{"compound": "Mo(110), with half a layer of O in threefold hollows (2×1)", "system": "surface Mo atom (bonded to O and 10 Mo, and to S of the adsorbate; 1.1 Å below the adsorbate-free surface's top heavy atom) beside reacted MeSH (split into CH3S (on Mo) and H (on Mo)), coverage 0.89 per nm²", "method": "r2SCAN+rVV10", "remark": "other products may be lower", "d_Mo-O [Å]": 2.08, "shortest Mo–Mo bond [Å]": 2.67, "d_max(Mo–Mo) [Å]": 3.18, "bond length between surface Mo and adsorbate S [Å]": 2.40}